Q: What does r2SCAN+rVV10 give for a surface Ti atom (bonded to 8 Si, and to Cl of the adsorbate; 0.1 Å above the adsorbate-free surface's top heavy atom; one of 2 alike) beside intact adsorbed MoCl5 on bare (001) surface of C54-TiSi2 (at a coverage of 0.64/nm²) (remark: the thin slab distorts; the surface is metastable, as it has a lower form; at best metastable, as a reacted form is lower)?
A: The Ti-Si bond length (min) is 2.60 Å, the largest bonded Ti–Si distance is 2.85 Å and the length of the Ti-Cl bond to the adsorbed species is 2.59 Å.

Task: estimate the r2SCAN result for an As dangling bond (backed by two Ga and one Al) near the interface of Al2O3 on As-terminated GaAs(001) (1.0 Å into the GaAs from interface 2, the lower As-terminated (001) face of GaAs against Al2O3, total charge 0, reaction: As-H + H′2 → As-H′ + HH′) (remark: one path at one site in one model; only H's modes are counted; not checked against measurements).
Answer: ZPE correction to the forward barrier (H) -0.043 eV, zero-point vibrational energy (ZPVE) correction to the forward barrier height, deuterium case -0.031 eV, zero-point shift of the backward barrier, protium -0.057 eV, ΔZPE‡_rev (D) -0.040 eV, zero-point energy correction to the reaction energy, with hydrogen 0.014 eV and ΔZPE of reaction for D 0.010 eV

Q: What does r2SCAN+rVV10 give for the reaction Cl* + H* → HCl(g) (recombinative desorption) at a threefold atom at the trench's edge and the dimer atom that it bears (In-Cl and As-H) on otherwise clean InAs(001)-β2(2×4) surface (surface supercell of 2.96 nm²)?
A: The d(Cl–H) at the TS (bond formed) is 1.55 Å, the TS bond length of the As–H bond that is cleaved is 1.84 Å, the TS bond length of the In–Cl bond that is cleaved is 2.68 Å and the lower bound on the imaginary mode frequency at the first-order saddle point is 505 cm⁻¹.

Q: What does ωB97M-V/C-PCM//B3LYP-D4 give for the aqueous oxidation of the Si-Si bond of SiH(OSiH3)2-SiH3 (a cluster model of silicon's native oxide) by H2SO5 (+3 explicit H2O, [preassociated etchant] = 1 M, one-step oxidation) (remark: this method missed its lab check)?
A: The ΔG‡(25 °C, largest rise from reactants or any earlier minimum) is 102.4 kJ mol⁻¹ and the log10 of the reaction rate per bond in 1/s from the Eyring equation at 25 °C with the preassociated etchant complex at 1 M is -5.1.

Q: What does binary-encounter-Bethe (BEB) theory on G0W0 levels//ωB97X-D3(BJ) give for gaseous AlMe2(dmp) (name: (3-dimethylaminopropyl)dimethylaluminium) (remark: not checked against measurements)?
A: The electron energy at which the ionization cross section peaks is 70 eV.

Q: What does r2SCAN+rVV10 give for free-standing monolayer 1H-MoS2 with one Re_Mo substitutional defect and one adsorbed Zr atom (remark: not checked against measurements)?
A: The through-plane migration barrier across the sheet from the landing site is 2.01 eV.

Task: estimate the harmonic transition-state theory on RPBE//rev-vdW-DF2 result for the reaction MeCpH* → (MeCp)* + H* on Hf/N-terminated HfN(100) (MeCpH: 1-methylcyclopentadiene).
Answer: log10 of the forward rate constant in s⁻¹ at 200 °C 8.9, log10 of the forward rate constant in s⁻¹ at 300 °C 9.8, log10 of the forward rate constant in s⁻¹ at 400 °C 10.4, log10(k_rev/s⁻¹) at 300 °C, per site at unit coverages 1.7 and log10 of the fraction of gas-phase collisions with the surface that lead to reaction at 300 °C -5.0

Q: What does HSE06-D3(BJ)//r2SCAN+rVV10 give for the etch step (*Si)2(*SiF)SiF → the surface without it + SiF2(g) (SiF2 leaving, with its neighbour's F; doped with P; P in place of a subsurface Si, two bonds from the site) on Si(100)-2×1 with the dangling bond of every dimer atom saturated by one F (in-plane cell area of 1.18 nm²) (remark: r2SCAN+rVV10 missed its lab check on barriers; a state is metallic, and so sensitive to the k-mesh; for the first to leave a perfect terrace; for very heavy doping, and the dopant's effect is uncertain by about 0.1 eV; its electronic state is in doubt; the saddle may be that of another motion)?
A: The activation barrier is 4.05 eV, the reverse barrier from an intermediate is 0.93 eV and the overall energy barrier (largest increase from any state to a subsequent one, including desorption) is 4.30 eV.

Q: What does r2SCAN give for a Ga atom (bonded to 5 O; 2.00 Å from the defect) at an O vacancy (charge 0; the missing O was bonded to 4 Ga; nearest metals Ga at 2.0 Å, Ga at 2.1 Å, Ga at 2.3 Å, Ga at 2.3 Å and Ga at 3.1 Å) in non-crystalline Ga2O3 (remark: not checked against measurements; a learned potential made the glass; with the core hole its sign may differ)?
A: The initial-state ΔBE(Ga 1s) vs. the Ga mean in the defect-free film is -0.07 eV and the Ga 1s BE shift (initial state only, same atom, defective minus pristine) is 0.16 eV.

Q: What does r2SCAN give for an In atom (bonded to 6 O at 2.07 to 2.52 Å) in non-crystalline In2O3 (defect-free, melt-quenched sample 6) (remark: such values missed their lab check, which had only other elements; a learned potential made the glass)?
A: The QCC C_Q for In-115 is 158 MHz and the EFG asymmetry parameter η is 0.20.

Q: What does LAK on r2SCAN geometries give for a Zn atom (bonded to 4 O; 3.47 Å from the defect) at interstitial H (charge -1; as a hydroxyl; nearest metals Ga at 2.3 Å, Ga at 2.5 Å, Ga at 2.5 Å, Zn at 3.0 Å and Zn at 3.5 Å) in non-crystalline Ga-Zn oxide of metal composition Ga:Zn = 1:2 (remark: such values missed their lab check; a learned potential made the glass; metals trap two of the electrons, and in HSE06 such forms are almost never as stable as charge +1)?
A: The ⁶⁷Zn quadrupolar coupling constant C_Q is 35.6 MHz.

Task: estimate the TASK on r2SCAN geometries result for phosphorus-doped ZnSe (F-43m) with a dopant concentration of 3.4×10²⁰ atoms/cm³ (1.56% of the selenium replaced) (periodically doped with neutral impurities, r2SCAN cell parameters from before doping, excluding SOC) (remark: not checked against measurements).
Answer: E_VBM − EF (pristine host, rigid bands, equal hole concentration) 0.092 eV and g(EF) of the undoped host in the rigid-band model at equal hole concentration 5.7e+21 per eV per cm³

Task: estimate the r2SCAN ΔSCF on r2SCAN+rVV10 geometries result for a surface O atom (bonded to H and Al, and to In of the adsorbate; accepting an H bond from N, donating an H bond to O; level with the adsorbate-free surface's top heavy atom) beside intact adsorbed InMe3 on AlN(10-10) with one OH adsorbed at each top-layer Al site and one H at each top-layer N site (at a coverage of 1.08/nm²) (remark: its lab check passed, but had no case like this; the surface is metastable, as it has a lower form).
Answer: O 1s binding energy (referenced to the vacuum level of the adsorbate-free surface, calibrated to one measured line) 536.46 eV

Q: What does RPBE ΔSCF on r2SCAN+rVV10 geometries give for a surface Co atom (bonded to H and 9 Co; level with the adsorbate-free surface's top heavy atom; one of 4 alike) beside reacted H2Se (split into Se (on Co) and 2 × H (on Co)) on clean Co(0001) (at a coverage of 1.19/nm²) (remark: its lab check passed, but had no case like this; its calibration, in a metal, may not carry over; other products may be lower; about the mean of a spin-split line)?
A: The Co 2p3/2 BE (vs. EF, one-point calibration to experiment) is 778.17 eV.

Q: What does HSE06 on r2SCAN geometries give for an O atom (bonded to 2 Ga and 1 Zn; 1.92 Å from the defect) at interstitial H (charge +1; as a hydroxyl; nearest metals Ga at 2.4 Å, Ga at 2.4 Å, Ga at 2.8 Å, Zn at 2.9 Å and Ga at 3.0 Å) in non-crystalline Ga-Zn oxide of metal composition Ga:Zn = 5:1 (remark: such values missed their lab check; a learned potential made the glass)?
A: The NQCC C_Q for ¹⁷O is 4.93 MHz.

Q: What does one-shot HSE06 on r2SCAN+rVV10 orbitals and geometries give for a free-standing (100) film of 6 cation layers cut from non-polar orthorhombic (Pbcn) Hf0.5Zr0.5O2 (indexed on a 4.9 × 5.7 × 5.2 Å cell, Hf and Zr in alternate planes, with 1 HF taken up on each face per 30 Å² cell) (remark: not checked against measurements)?
A: The surface energy σ (mean of both faces, relative to the crystal and free HF at 0 K) is 0.58 J/m^2, the E_rel w.r.t. monoclinic P21/c bulk and HF(g) at 0 K is 262.6 meV per cation and the parent bulk phase energy with the monoclinic (P21/c) bulk set to zero is 82.2 meV per cation.

Q: What does r2SCAN+rVV10 give for tetragonal ZrO2 in P42/nmc with Sr at 3.12% of the cation sites, compensating O vacancies at 1.56% and non-compensating O vacancies at 1.56% of the O sites (stress-free, Zr31SrO62 SQS supercell, one configuration) (remark: this method missed its lab check)?
A: The mean static dielectric constant at fixed strain is 50.5, the smallest principal component of the clamped static dielectric tensor is 21.4, the ε2^S (static, ε1^S ≤ ε2^S ≤ ε3^S, principal values) is 62.6 and the largest principal static relative permittivity ε^S is 67.6.

Q: What does HSE06 give for vanadium on the La site in hexagonal La2O3 (total magnetization (μB): 1 for q = +3, 0 for q = +2) (remark: the host also self-traps holes; such energies were too low in their lab check)?
A: The vertical valence-band-to-defect transition energy, initial charge +3 is 1.66 eV.

Task: estimate the PBEsol result for the band of the symmetric C-H stretch of CH3 bonded to Si (one mode per cell) at the reacting site after the step SiH3CH3(g) → SiH2CH3* + H* (at the two atoms of one dimer (bare Si and bare Si)) on clean Si0.5Ge0.5(001)-2×1 (2.5 nm² cell) (remark: not checked against measurements; the product may have lower forms).
Answer: IIR per cell (E ⊥ surface) 0.0 km/mol

Q: What does harmonic transition-state theory on r2SCAN+rVV10//rev-vdW-DF2 give for Si(CH3)2(CHCH2)* dissociating to Si(CH3)2* + CH2CH* on Al/Cu-terminated θ-CuAl2 (101) (remark: the same calculation in rev-vdW-DF2 missed its lab check on barriers)?
A: The log10 of the forward rate constant in s⁻¹ at 200 °C is 10.5, the log10 of the forward rate constant in s⁻¹ at 300 °C is 11.1, the log10 of the forward rate constant in s⁻¹ at 400 °C is 11.5 and the log10(k_rev/s⁻¹) at 300 °C, per site at unit coverages is 9.9.

Task: estimate the HSE06 ΔSCF on r2SCAN+rVV10 geometries result for a Cl atom (bonded to Zr, and to 2 Hf of the surface) of intact adsorbed ZrCl4 on HfO2(001) (monoclinic, clean surface) (at a coverage of 0.95/nm²) (remark: its lab check passed, but had no case like this; the surface is metastable, as it has a lower form; partly dissociated, with a bond stretched by over 18%; a bond of the surface opens).
Answer: Cl 2p3/2 binding energy (referenced to the vacuum level of the adsorbate-free surface, calibrated to one measured line) 205.06 eV

Task: estimate the PBE0-D3(BJ)/SMD//B3LYP-D4 with 12 explicit outer waters result for the aqueous acid–base equilibrium [Pt(C3H2O4)(H2O)2] ⇌ H⁺ + [Pt(C3H2O4)(OH)(H2O)]⁻ (ligand, in any protonation state: malonate) (remark: the same calculation in ωB97M-V/SMD missed its lab check; the method's mean absolute error on like measurements is 2.2 log units).
Answer: −log₁₀ Ka (T = 25 °C) 5.3

Task: estimate the transition-state theory on RPBE with r2SCAN+rVV10's prefactor result for a single cobalt adatom at an A-type step, with its square microfacet, on Ag(111) (remark: the same calculation in r2SCAN+rVV10 missed its lab check on barriers; only a scale, as the barrier is under 3 kT).
Answer: terrace diffusion hop rate per path at 25 °C 2.3e+11 s⁻¹, terrace diffusion hop rate per path at 100 °C 3.6e+11 s⁻¹, terrace diffusion hop rate per path at 250 °C 5.9e+11 s⁻¹ and terrace diffusion hop rate per path at 400 °C 7.9e+11 s⁻¹

Task: estimate the r2SCAN ΔSCF on r2SCAN+rVV10 geometries result for a surface Ru atom (bonded to O and 9 Ru, and to S of the adsorbate; 1.1 Å below the adsorbate-free surface's top heavy atom; one of 2 alike) beside intact adsorbed SF4 on Ru(0001)-p(2×2)-O (θ = 1/4, hcp sites) (at a coverage of 0.99/nm²) (remark: its lab check passed, but had no case like this; at best metastable, as a reacted form is lower; a bond of the surface opens).
Answer: Ru 3d5/2 BE (vs. EF, one-point calibration to experiment) 279.98 eV, Ru 3d5/2 binding energy shift relative to the substrate peak -0.01 eV, initial-state Ru 3d5/2 chemical shift referenced to the substrate signal -0.03 eV and final-state relaxation term in BE(Ru 3d5/2) − BE(substrate Ru 3d5/2) 0.02 eV